Computed values

| Compound | Space group | Functional | Remark | CBM effective mass [m_e] |
|---|---|---|---|---|
| Na3LiH12Si8O24 | P1 | DFT (PBEsol) | doubtful: the cell isn't fully relaxed | 0.50 |
| MgZn4O5 | Immm | DFT (r2SCAN) | - | 0.24 |
| Zn2HgS3 | Cmc21 | DFT (r2SCAN) | - | 0.16 |
| CdSbO2Cl | P21/m | rev-vdW-DF2 | - | 0.76 |
| Al2Ga2PAs2Sb | P1 | SCAN | - | 0.15 |
| Ag2HgGeTeS3 | P1 | DFT (PBEsol) | doubtful: the gap is so narrow that the bands may be inverted | 0.07 |
| ZnCd5SnO8 | Immm | DFT (r2SCAN) | - | 0.19 |
| RbLi2SbBr6 | R-3 | EV93 | - | 1.01 |